Simulation summary

Ca6In2O (Fm-3m), (110) surface, ending in half a plane of Ca over Ca2In2O
functional: r2SCAN
E$_{vac}$ − E$_F$: 2.78 eV

In$_3$AgAs$_2$S$_2$ (P-4m2), (001) face, half a plane of Ag termination above S, from the bulk band edges
functional: r²SCAN+rVV10
E$_{vac}$ − E$_{CBM}$: 5.24 eV

ScAu$_2$ intermetallic (I4/mmm), (101) face, Au termination above Sc
functional: r2SCAN
surface formation energy: 1.70 J/m²

antiperovskite AlLa$_3$C, (111) face, half a plane of C termination above La$_3$Al
functional: r2SCAN
E$_{vac}$ − E$_F$: 2.84 eV